First-principles data

Formula	Symmetry	System	Functional	Remark	Result
B1 CsF	-	neutral interstitial O atom (Oᵢ), supercell size: 32 atoms	DFT (PBE)	-	largest shift of a host atom 0.740 Å
PbSn₄Se₅(110) slab	I4/mmm, tetragonal	film thickness 9.0 Å	rVV10	-	calculated smallest direct gap 0.235 eV
Mg₂InGa₃O₈	R3̄m, rhombohedral	-	DFT (PBEsol)	doubtful	hole mass (harmonic mean over directions) 1.517 m_e
Fe₃Ni₂(0001) slab	R3̄m, rhombohedral	film thickness 8.2 Å	EAM (force field)	-	surface energy 1.99 J/m2